[DD-PBE0 on HSE06 geometries] GaN, N_i–Mn_Ga pair, charge +1, spin 2, about Cs symmetry, nucleus: Mn with 5 N at 1.83 to 2.03 Å, part of the defect and with the most spin (remark: not checked against measurements; a state with opposed spins is lower; not HSE06's ground state): quadrupole coupling eQVzz/h of ⁵⁵Mn = 47.0 MHz